DFT results

a-InGaZnO₄ at a low density of 4.75 g/cm³, Ga atom (neighbours O at 1.82, 1.85, 1.88 and 1.96 Å; nearest metal In at 2.94 Å; 2.52 Å from the defect) at interstitial H (charge +1; as a hydroxyl; nearest metals Zn at 2.4 Å, Ga at 2.5 Å, Ga at 2.6 Å, In at 2.8 Å and In at 3.0 Å)
functional: r2SCAN ΔSCF
remark: not checked against measurements; a learned potential made the glass; includes a lasting rearrangement of the glass; without the cell's charged background, about 0.2 eV higher per unit of positive charge
core-level Ga 2p binding-energy shift (relative to its element's mean in the defect-free film): 0.96 eV